Simulation summary

Task: estimate the DFT (r2SCAN) result for Li7Lu3Cu2As6 (P-3m1, #164).
Answer: net magnetic moment 0.00 μB/atom

Task: estimate the r2SCAN+U+rVV10 result for Sr4MgCrO4(CO3)2 (C2, #5).
Answer: net magnetic moment 0.00 μB/atom

Q: What does DFT-PBE give for LiNi2Cl6 (Fdd2, #43)?
A: The net magnetic moment is 0.00 μB/atom.

Task: estimate the DFT (r2SCAN) result for MnZrSe3 (Fddd, #70).
Answer: net magnetic moment 0.00 μB/atom

Q: What does r2SCAN+U give for Ca3Fe3O8 (Cm, #8)?
A: The net magnetic moment is 0.29 μB/atom.

Task: estimate the DFT (r2SCAN) result for YTa2B2 (Cmmm, #65).
Answer: net magnetic moment 0.00 μB/atom

Q: What does DFT-PBE give for GdMg3Rh3 (R3c)?
A: The net magnetic moment is 0.00 μB/atom.

Q: What does DFT-PBE give for Ba3Gd2Sc2O9 (R3, #146)?
A: The net magnetic moment is 0.00 μB/atom.

Task: estimate the DFT (r2SCAN) result for SrPtBi (Pnma, #62).
Answer: net magnetic moment 0.00 μB/atom

Task: estimate the DFT (r2SCAN) result for PaOF3 (R-3c, #167).
Answer: net magnetic moment 0.00 μB/atom

Q: What does DFT-PBE give for KNpO3 (Pm-3m, #221)?
A: The net magnetic moment is 0.40 μB/atom.

Q: What does DFT (r2SCAN) give for K3Cu3Sb2 (R-3m)?
A: The net magnetic moment is 0.00 μB/atom.

Q: What does r2SCAN+rVV10 give for rhombohedral KNbO3?
A: The net magnetic moment is 0.00 μB/atom.

Q: What does DFT (r2SCAN) give for LaRh3Pb2 (P6/mmm)?
A: The net magnetic moment is 0.00 μB/atom.

Q: What does r2SCAN+rVV10 give for CuVSe2 (I-42d, #122)?
A: The net magnetic moment is 0.50 μB/atom.

Q: What does DFT (r2SCAN) give for EuCO3 (Pmmn, #59)?
A: The net magnetic moment is 1.40 μB/atom.